crystal & symmetry & system & method & remark & result \\
\hline
In$_{4}$Al$_{2}$N$_{5}$As & Cm & - & HISS & - & density of states within about 0.4 eV of the Fermi level 0.036 states/eV per atom \\
HfSnS$_{2}$Te$_{2}$ & P-3m1 & Se replacing S, 1 of 8 replaced & optB88-vdW & - & density of states within about 0.4 eV of the Fermi level 0.210 states/eV per atom \\
Ca$_{3}$MgC$_{6}$ & Pm & - & Hartree-Fock & - & elastic Debye temperature 417.1 K \\
CaZn$_{2}$Al$_{2}$ & - & thin (100)-oriented layer, approximately 8 Å thick, with Ge on the outermost Al sites & PBEsol & - & work function 3.96 eV \\
monoclinic ZnWO$_{4}$ & - & Sc replacing Zn, 1 of 4 replaced & optB88-vdW & - & net spin moment of the cell 0.988 μB; largest spin moment on one atom 0.490 μB \\
HfTiRh$_{6}$ & P4/mmm & neutral Rh-on-Ti antisite, calculated in a cell of 32 atoms & r2SCAN+rVV10+SOC & - & density of states within about 0.4 eV of the Fermi level 0.825 states/eV per atom \\
Ge$_{7}$Si$_{4}$C & Cm & neutral interstitial H, relative to the pure elements, supercell of 36 atoms & HSE06 & doubtful: it includes the strain energy of another functional's geometry & formation energy -0.62 eV \\
Sc$_{4}$Se$_{3}$S$_{3}$ & C2/m & - & rev-vdW-DF2 & doubtful & electron effective mass 0.70 m_e \\